Calculated properties

Compound, Case, Theory, Remark, Stable charge with the Fermi level at the VBM of amorphous HfO2 [e], Stable charge with the Fermi level at the CBM of amorphous HfO2 [e]
defect complex of an oxygen vacancy and an added hydrogen atom near the a-HfO2/a-SiO2 heterointerface, "depth in a-HfO2 = 1.2 Å, relative to interface 1", TASK, one site in one model; shallow levels aren't counted; the passivant doesn't stay bonded at the defect; includes a wider rearrangement of the stack; its rebonding leaves an atom further out short of a bond; its depth differs with its charge, 3, -1